First-principles data

[r²SCAN] KLi2P (Pmmn), neutral K vacancy, K-rich: formation enthalpy = 1.7 eV
[G0W0 with spin-orbit coupling] barium lead titanium oxide Ba₂PbTiO₆ (Pc): calculated electronic band gap = 2.4 eV
[r²SCAN] lanthanum silicide La₅Si₄ (P6/mmm): formation energy per atom = -0.7 eV per atom
[r2SCAN+rVV10] Ba₃In₂Ge₂Br₂ (P6₃/mmc): bulk modulus B0 = 24 GPa